HSE06 on r²SCAN geometries run on amorphous In-Ga oxide (In:Ga = 2:1), H atom (neighbours Ga at 1.57 Å (which has 4 O), In at 2.10 Å (3 O); nearest O at 2.41 and 2.69 Å) at an O vacancy holding one H (charge -1; as H on metal; the missing O was bonded to 1 In and 2 Ga; nearest metals In at 1.5 Å, Ga at 2.1 Å, Ga at 2.1 Å, In at 3.2 Å and Ga at 3.4 Å) (remark: such values missed their lab check, which had only other elements; a learned potential made the glass; the structure isn't a minimum in HSE06; it may ionize in a larger cell; metals trap two of the electrons, and in HSE06 such forms are almost never as stable as charge +1) finished: ²H quadrupole coupling C_Q (eQV_zz/h) = 0.080 MHz, quadrupolar asymmetry = 0.13